{"compound": "ZrO2: monoclinic ZrO2 with 2 C and 1 Y added, and 1 Zr removed, in charge state −1, structure 134a9f", "method": "Our DFT code (PBEsol)", "energy relative to the initial configuration [eV]": -0.54}
{"compound": "Au(100) slab", "observed": "Au (fcc, Fm-3m): mean surface energy = 1.4 J/m²", "method": "DFT-PBE", "surface energy per unit area [J/m^2]": 0.88}
{"compound": "BaK₂SnTe₄", "space_group": "I4̄2m, No. 121", "method": "r2SCAN+rVV10", "net spin moment [μ_B/atom]": 0.00}
{"compound": "BIrO₃", "space_group": "R3̄c, No. 167", "method": "DFT-r2SCAN", "calculated density [g/cm3]": 9.05, "E_hull (compound itself excluded from the hull) [meV/atom]": 102, "atomisation energy per atom [eV atom⁻¹]": 5.96}
{"compound": "H₂N–Si(μ-NH)Si–H surface dimer (strain ε = +1.5%)", "method": "DFT-PBE", "ΔE(strain + steric) [eV per dimer]": -0.02}
{"compound": "O₈PbSi₂Zr", "space_group": "P2/c, No. 13", "method": "r2SCAN+rVV10", "net spin moment [μ_B/atom]": 0.00}
{"compound": "magnesium-doped GaAs (10^19 cm⁻³) codoped with oxygen (10^17.5 cm⁻³) and grown at T = 875 °C with anion share 0.5", "method": "VASP (PBEsol)", "remark": "in holes, at the solubility limit", "log10 of the doping limit in cm⁻³": 16.07}
{"compound": "VNiSb", "space_group": "F-43m", "system": "(110) surface", "method": "learned potential, on a structure that it relaxed and DFT didn't", "H adsorption energy from a machine-learned potential (geometry optimized with that potential, not DFT) [eV]": -0.71, "E_ads of OH (MLIP energy and geometry, no DFT relaxation) [eV]": -1.53, "H adsorption energy minus OH adsorption energy from a machine-learned potential (geometry optimised with that potential, not DFT) [eV]": 0.82}
{"compound": "Ba₂Bi", "space_group": "P6₃/mmc, No. 194", "method": "DFT-PBE", "calculated density [g/cm3]": 6.31, "E_hull (compound itself excluded from the hull) [meV/atom]": 114, "atomisation energy per atom [eV atom⁻¹]": 2.81, "N(EF) [per eV per atom]": 0.94}
{"compound": "Cs2SnBr2Cl4", "space_group": "I4/mmm", "system": "start: r²SCAN", "method": "GW (G0W0@r2SCAN)", "calculated energy gap [eV]": 4.58}
{"compound": "AuNTh", "space_group": "P4/nmm, No. 129", "system": "spin polarization neglected", "method": "r2SCAN+rVV10", "cell volume per atom [Å³/atom]": 20.0}
{"compound": "K₅Li₁₅O₂₁Si₅", "space_group": "P1, No. 1", "method": "DFT-r2SCAN", "formation enthalpy [eV atom⁻¹]": -2.40}
{"compound": "Ac₂GdLaO₆", "space_group": "C2/m, No. 12", "method": "DFT-r2SCAN", "remark": "the magnetic order is undecided", "net spin moment [μ_B/atom]": 0.00}
{"compound": "Cd-MOF-74 with Mg substituted at 2 of the six metal sites and F on the linker rings", "method": "r2SCAN-D4", "energy released on binding PH₃ [kJ/mol]": 82.7, "energy released on binding CO₂ [kJ/mol]": 50.1, "diameter of the largest free sphere (Df) [Å]": 10}
{"compound": "CaLa₂Pt₂", "space_group": "Pmmn, No. 59", "method": "r2SCAN+rVV10", "net spin moment [μ_B/atom]": 0.00}
{"compound": "BiCl₆Tl(100) slab", "space_group": "C2/m, No. 12", "method": "HSE06, with the vacuum from r2SCAN+rVV10", "ionisation potential at the HSE06 level [eV]": 8.21, "HSE06 electron affinity [eV]": 5.79}